When a neutral Cl interstitial in KCdBiCl6 (P312) (27-atom cell) is calculated with HSE06, the maximum host-atom displacement is 1.190 Å.